DFT results

We ran PBEsol on Co4Ni2Zn2C (P4/mmm) and found that its a is 3.641 Å, its cell length c is 7.120 Å, its ρ is 8.725 g cm⁻³, its mean nearest-neighbour distance is 2.140 Å, its avg. NN distance (Ni) is 1.898 Å and its avg. NN distance (Co) is 2.143 Å.
When MgScNO (P4/mmm) is calculated with HISS, the mean atomic volume is 10.4 Å³ per atom.
When Ta4Re3Ir (Pmmm) is calculated with HSE06, the transverse acoustic velocity vT in polycrystalline form is 2.808 km s⁻¹ and the θD from elastic constants is 369.4 K.
When Pd2ZrSi2 (I4/mmm) is calculated with PBEsol, the DOS near EF (about ±0.4 eV) is 0.510 states/eV per atom, the Hill shear modulus is 59.77 GPa, the Young's modulus E in the Hill approximation is 161.1 GPa, the C11 is 220.9 GPa, the C12 is 133.9 GPa and the C13 is 153.7 GPa.
When FeCo4 (I4/m) is calculated with EAM (force field), the mean atomic volume is 11.2 Å³ per atom.
When a neutral In-on-Al antisite (site 1 of 2) in InGa5Al2Sb8 (P1) (32-atom cell, from the pure elements) is calculated with PBEsol, the formation energy is 0.24 eV.
When InAl2As3 (Cmc21) is calculated with PBEsol, the mean atomic volume is 24.4 Å³ per atom.
When the (001) surface of EuGa (C2/m) (15.7 Å film) is calculated with HISS (remark: doubtful: it includes the strain energy of another functional's geometry), the surface energy γ is 0.44 J/m2.